{"compound": "rock-salt KCl", "space_group": "Fm-3m", "system": "(001) surface, 15.6 Å film", "experiment": "KCl (Fm-3m): electron affinity 0.4 eV", "method": "DFT-r2SCAN", "E_vac − E_CBM [eV]": 0.72}
{"compound": "(1 0 0)-oriented PbSbO2Br surface", "space_group": "I4mm, no. 107", "system": "film thickness 7.9 Å", "method": "DFT-PBE", "ionization potential (IP) [eV]": 5.52}
{"compound": "ordered Cd0.5Hg0.5S", "space_group": "Pmn2_1, no. 31", "method": "PBE+D3(BJ)", "remark": "doubtful: it includes the strain energy of another functional's geometry", "formation energy per atom [eV per atom]": -0.44}
{"compound": "(1 1 0)-oriented cubic Ba2YTaO6 surface", "system": "film thickness 8.9 Å", "method": "DFT-PBEsol", "ionization potential (IP) [eV]": 5.34}